Calculated properties

Ag<sub>2</sub>In<sub>2</sub>Sn(101) slab [P4/mbm, #127], 7.6 Å slab / HSE (remark: doubtful) / electronic density of states near the Fermi level (within about 0.2 eV) 0.282 states/eV per atom
ZnCr<sub>2</sub>SnO<sub>6</sub> [R3, #146], neutral Cr<sub>Sn</sub>, 40-site supercell / HSE / computed widest band gap in the vicinity of the Fermi level 2.012 eV / computed energy gap between occupied and unoccupied states 2.012 eV / net μ<sub>spin</sub> per cell 26 μB / largest local spin magnetic moment μ<sub>spin</sub> 2.643 μB